the study of adsorption in HSE06 (starting from r2SCAN's structures) gives the Ir1 Mg2 O8 Sb1 Sn1(100) surface [#5] (slab: large) (remark: at this coverage) an OH adsorption energy (HSE06) of 1.24 eV.
r²SCAN gives the (010) surface of Co2Ni9 [Cmcm] (remark: on (010), next to Co) an energy barrier for dissociating gaseous H₂O on the surface (r²SCAN) of 0.33 eV, an activation barrier Ea for H₂O(ads) dissociation calculated with the r2SCAN functional of 0.81 eV, a r2SCAN transition-state energy for H₂O dissociation of 0.33 eV and a r2SCAN dissociative adsorption energy of H₂O (adjacent fragments) of -0.73 eV.